Simulation summary

crystal; system; functional; remark; length of the N atom's shortest bond, to O (charge state +4) [Å]
O-deficient site (V_O) with added N close to the a-SiO2/a-InGaZnO4 interface; 0.8 Å into the amorphous InGaZnO4 from interface 1; HSE; one site in one model; 1.261